Calculated properties

Calculations on the recoil ejection of Mo from the surface of (110) surface of molybdenum, initially bare, with 14.3 hydrogen atoms added per square nanometer (Mo given 8.582 eV along the outward surface normal, 10 Mo-Mo and 3 Mo-H bonds to the rest of the surface, Δz = 1.08 Å below the highest atom, 0.84 nm² cell, 0 K, single run) with r2SCAN molecular dynamics yield a magnetization integrated over the atomic spheres of the Mo at 13.97 fs of 0.00 μ_B, a magnetization integrated over the atomic spheres of the Mo at 27.17 fs of 2.08 μ_B, a magnetization integrated over the atomic spheres of the Mo at 42.57 fs of 2.77 μ_B, a magnetization integrated over the atomic spheres of the Mo at 57.97 fs of 3.41 μ_B, a magnetization integrated over the atomic spheres of the Mo at 77.77 fs of 3.88 μ_B and a magnetization integrated over the atomic spheres of the Mo at 104.17 fs of 4.27 μ_B.